Calculated properties

r²SCAN+rVV10 predicts that BaPdSnBi (Cmcm, no. 63) has a C_abs/V of a small sphere in water (400–700 nm) of 23 μm²/μm³ and a C_abs/V of a small sphere in water (700–1350 nm) of 7.1 μm²/μm³.

r²SCAN predicts that Y3Co2Pt (P4/mmm, no. 123) has a C_abs/V of a small sphere in water (400–700 nm) of 16 μm²/μm³ and a C_abs/V of a small sphere in water (700–1350 nm) of 7.0 μm²/μm³.

r²SCAN predicts that BaLaAu2 (Pmn2_1, no. 31) has a C_abs/V of a small sphere in water (400–700 nm) of 30 μm²/μm³ and a C_abs/V of a small sphere in water (700–1350 nm) of 6.9 μm²/μm³.

r²SCAN gives Ca2AuZn2 (C2/m, no. 12) a C_abs/V of a small sphere in water (400–700 nm) of 29 μm²/μm³ and a C_abs/V of a small sphere in water (700–1350 nm) of 4.7 μm²/μm³.

r²SCAN gives Ca2YAg (P4mm, no. 99) a C_abs/V of a small sphere in water (400–700 nm) of 47 μm²/μm³ and a C_abs/V of a small sphere in water (700–1350 nm) of 6.4 μm²/μm³.

r²SCAN gives Nb2RhZn (P4/mmm, no. 123) a C_abs/V of a small sphere in water (400–700 nm) of 15 μm²/μm³ and a C_abs/V of a small sphere in water (700–1350 nm) of 3.2 μm²/μm³.

r²SCAN predicts that NaRuO2 (C2/m, no. 12) has a C_abs/V of a small sphere in water (400–700 nm) of 5.3 μm²/μm³ and a C_abs/V of a small sphere in water (700–1350 nm) of 11 μm²/μm³.

r²SCAN predicts that Y6MgS8 (Fm-3m, no. 225) has a C_abs/V of a small sphere in water (400–700 nm) of 23 μm²/μm³ and a C_abs/V of a small sphere in water (700–1350 nm) of 27 μm²/μm³.

r²SCAN predicts that ScAlGe2 (P4/mmm) has a C_abs/V of a small sphere in water (400–700 nm) of 11 μm²/μm³ and a C_abs/V of a small sphere in water (700–1350 nm) of 3.0 μm²/μm³.

r²SCAN gives Sc2ZnGa9 (P4/mmm, no. 123) a C_abs/V of a small sphere in water (400–700 nm) of 7.2 μm²/μm³ and a C_abs/V of a small sphere in water (700–1350 nm) of 2.0 μm²/μm³.

r²SCAN gives ordered CuIn1.5Ga4.5 (Immm, no. 71) a C_abs/V of a small sphere in water (400–700 nm) of 4.9 μm²/μm³ and a C_abs/V of a small sphere in water (700–1350 nm) of 1.5 μm²/μm³.

r²SCAN+U gives LaNiO3 (Pm-3m) a C_abs/V of a small sphere in water (400–700 nm) of 15 μm²/μm³ and a C_abs/V of a small sphere in water (700–1350 nm) of 23 μm²/μm³.

r²SCAN gives Ba2Rh5Sn4 (Fmmm, no. 69) a C_abs/V of a small sphere in water (400–700 nm) of 22 μm²/μm³ and a C_abs/V of a small sphere in water (700–1350 nm) of 5.5 μm²/μm³.

r²SCAN gives Y3AlN (Pm-3m, no. 221) a C_abs/V of a small sphere in water (400–700 nm) of 16 μm²/μm³ and a C_abs/V of a small sphere in water (700–1350 nm) of 1.9 μm²/μm³.

r²SCAN gives La2ZnO2 (I4/mmm) a C_abs/V of a small sphere in water (400–700 nm) of 21 μm²/μm³ and a C_abs/V of a small sphere in water (700–1350 nm) of 21 μm²/μm³.

r²SCAN gives Cu15Al4Ge (P4/mmm, no. 123) a C_abs/V of a small sphere in water (400–700 nm) of 25 μm²/μm³ and a C_abs/V of a small sphere in water (700–1350 nm) of 1.8 μm²/μm³.

r²SCAN+rVV10 predicts that InSbSe2 (R-3m, no. 166) has a C_abs/V of a small sphere in water (400–700 nm) of 12 μm²/μm³ and a C_abs/V of a small sphere in water (700–1350 nm) of 2.2 μm²/μm³.

r²SCAN gives χ-phase Zr5Re24 a C_abs/V of a small sphere in water (400–700 nm) of 7.8 μm²/μm³ and a C_abs/V of a small sphere in water (700–1350 nm) of 2.9 μm²/μm³.

r²SCAN predicts that Nb3O (R-3c, no. 167) has a C_abs/V of a small sphere in water (400–700 nm) of 10 μm²/μm³ and a C_abs/V of a small sphere in water (700–1350 nm) of 4.3 μm²/μm³.

r²SCAN gives SrCuZn6 (P4/mmm) a C_abs/V of a small sphere in water (400–700 nm) of 17 μm²/μm³ and a C_abs/V of a small sphere in water (700–1350 nm) of 2.3 μm²/μm³.

r²SCAN predicts that FeCo6Zn (P-6m2, no. 187) has a C_abs/V of a small sphere in water (400–700 nm) of 12 μm²/μm³ and a C_abs/V of a small sphere in water (700–1350 nm) of 4.2 μm²/μm³.

r²SCAN predicts that Ag3ZrF8 (Pm-3m, no. 221) has a C_abs/V of a small sphere in water (400–700 nm) of 2.5 μm²/μm³ and a C_abs/V of a small sphere in water (700–1350 nm) of 0.48 μm²/μm³.

r²SCAN gives DyPt2Ge2 (I4/mmm, no. 139) a C_abs/V of a small sphere in water (400–700 nm) of 23 μm²/μm³ and a C_abs/V of a small sphere in water (700–1350 nm) of 6.0 μm²/μm³.

r²SCAN gives Mg6AuBi2 (P-62m, no. 189) a C_abs/V of a small sphere in water (400–700 nm) of 11 μm²/μm³ and a C_abs/V of a small sphere in water (700–1350 nm) of 3.1 μm²/μm³.